Computed values

HSE06 ΔSCF gives a Si atom (bonded to 4 O at 1.61 to 1.63 Å; bonded to the added O; 1.6 Å into the amorphous SiO2 from the interface) at an N dangling bond (backed by two Si) with O in place of the N (charge 0; 1.9 Å into the amorphous SiO2 from the interface) in a stack of nitrogen-containing SiO₂ on the (001) surface of silicon (remark: atoms' shifts narrowly missed their lab check; one small model of the interface; the frozen core made Si's shifts 12% too large in test molecules; includes this model's interface dipole) a Si 2p CLS vs. the average BE inside defect-free Si of 3.78 eV.